| Compound | Space group | Case | Theory | Remark | Result | observed |
|---|---|---|---|---|---|---|
| ordered LaP0.2Sb0.8 | No. 139 | +3.6% (001) biaxial strain | r2SCAN | - | lattice constant a 4.745 Å; lattice constant c 31.96 Å; density 5.596 g/cm³; mean distance to the nearest neighbour 3.146 Å; shortest distance from P to its first shell of neighbours 3.001 Å; longest distance from P to its first shell of neighbours 3.356 Å | - |
| InNi2CoSb | No. 156 | - | mBEEF | - | formation energy -0.05 eV/atom | - |
| GaCo3Mn5Nb3 | No. 156 | - | PET-OMat-S (machine-learned potential) | without LO-TO splitting | highest zone-center phonon 348 cm-1 | - |
| C4H5NO3 | P212121 | at 2 GPa | HSE06+D3 | - | longest distance from H to its first shell of neighbours 1.091 Å; change in volume -10.54 % | - |
| Cr2IrSbO8 | No. 65 | +1.5% uniaxial deformation along [001] | LDA | - | density of states within about 0.4 eV of the Fermi level 0.291 states/eV per atom; spin polarisation near the Fermi level 64.93 %; largest spin moment on one atom 2.266 μB | - |
| 1T-SnSe2 | - | +0.75% (10-10) biaxial strain | r2SCAN+rVV10 | - | calculated band gap 0.86 eV | SnSe2 (P-3m1): band gap = 1.0 eV (n-type) |
| CdPt2Fe | No. 123 | - | PBEsol | - | lowest optical phonon at the zone centre (negative if imaginary) 81.97 cm⁻¹ | - |
| Fe4CuV5 | No. 123 | - | LDA (VWN) | - | magnetic moment 0.00 μB/atom | - |
| Mo8Al | No. 139 | - | SG4 | - | density of states within about 0.2 eV of the Fermi level 0.547 states/eV per atom | - |
| SnCsPBr6 | No. 149 | - | r2SCAN | - | electron effective mass 0.74 m_e | - |
| SnCoCuAg | No. 47 | sheared by +1.5% between the [010] and [100] axes | SG4 | without LO-TO splitting | highest zone-center phonon 222 cm-1 | - |
| BaHfAs2O8 | C2/m | - | r2SCAN | doubtful | hole mass (harmonic mean over directions) 3.458 m_e | - |
| AgCrZr2 | No. 123 | - | PBEsol | - | formation energy 0.02 eV/atom | - |
| InLaS2 | No. 166 | +3% (0001) biaxial strain | PBEsol | - | calculated smallest direct gap 1.624 eV | - |
| Al3AgNiCo | No. 139 | I4/mmm chemical order, 80% hetero-pairs | PET-OMat-S (machine-learned potential) | - | volume 13.4 Å³/atom | - |
| HgCd5STe5 | No. 25 | - | HSE06 | - | volume 33.5 Å³/atom | - |
| ZrSPo | No. 62 | - | PET-MAD-S 1.6+D3(BJ) (machine-learned potential) | - | bulk modulus 28 GPa | - |
| CuMn4Hf5 | No. 123 | -2.4% uniaxial deformation along [110] | PBEsol | - | volume 15.4 Å³/atom | - |
| Ti3WO8 | Immm | - | r2SCAN | doubtful | largest spin moment on one atom 0.588 μB | - |
| cation-ordered orthorhombic TiZnN2 | - | - | rSCAN | - | calculated band gap 2.68 eV | - |
| Pd5Fe3 | No. 65 | ferromagnetic configuration | v2-sregTM | - | density of states within about 0.4 eV of the Fermi level 0.793 states/eV per atom; spin polarisation near the Fermi level -62.90 %; largest spin moment on one atom 3.188 μB | - |
| BiNaK2 | No. 194 | - | r2SCAN | - | elastic constant C13 5.72 GPa; elastic constant C33 26.27 GPa; elastic constant C44 7.56 GPa; Poisson's ratio (Hill average) 0.223; longitudinal speed of sound in a polycrystal 2.864 km/s; transverse speed of sound in a polycrystal 1.711 km/s | - |
| Co2Ti5 | No. 15 | under 10 GPa | HSEsol | - | calculated band gap 0.00 eV | - |
| Ag2BaGeS3Se | No. 4 | ε_biax = -3% in the (100) plane, all other strains zero | HSE06 | - | calculated smallest direct gap 1.565 eV; energy relative to the unstrained cell 15.76 meV/atom; mean in-plane stress, positive in tension -3.500 GPa | - |